DFT results

[LDA] ZrSeTe, sheet: work function = 5.16 eV
[LDA] SnHgTeSe, sheet, +0.75% uniaxial strain in its plane, at right angles to a shortest lattice vector (remark: doubtful): work function = 4.98 eV
[PBEsol] Mn₄Se₃Te, atomically thin sheet, +1.5% uniaxial strain along the shortest lattice vector, other dimensions fixed (remark: doubtful): work function = 4.21 eV
[PW91] hafnium ditelluride (HfTe₂), atomically thin sheet, biaxial in-plane strain ε = +1%: work function = 4.78 eV
[PBE] NbMoS₄, atomically thin sheet, biaxial in-plane strain ε = +2%: work function = 6.05 eV
[r2SCAN] TaSe2, sheet, +1% biaxial strain in its plane: work function = 5.58 eV
[rSCAN] Zr₂TaNbS₄Se₄, atomically thin sheet, biaxial in-plane strain ε = +1.5% (remark: doubtful): work function = 5.32 eV
[WC] TaWSe₄, atomically thin sheet: work function = 5.35 eV
[PBEsol] cupric oxide (CuO), atomically thin sheet: work function = 5.31 eV
[rev-vdW-DF2] PdNb₂S₆, atomically thin sheet, biaxial in-plane strain ε = -2%: work function = 5.81 eV
[r2SCAN+D3(BJ)-ATM] SnSTe, atomically thin sheet (remark: doubtful): work function = 5.70 eV
[HSE06] HfSnSe₁₀, atomically thin sheet (remark: doubtful: this k-mesh is coarse for a metal): work function = 5.56 eV
[rVV10] HfVSe₂Te₂, atomically thin sheet, with the lattice vectors of HfTaSe₂Te₂ (remark: doubtful): work function = 4.93 eV
[HSE06] TiSn₂Se₆, atomically thin sheet, -3% uniaxial strain along the shortest lattice vector: work function = 5.73 eV
[r2SCAN] NbSe2, sheet, +1% uniaxial strain in its plane, at right angles to a shortest lattice vector: work function = 5.68 eV
[PBEsol] Ta₂PdSe₆, atomically thin sheet: work function = 5.14 eV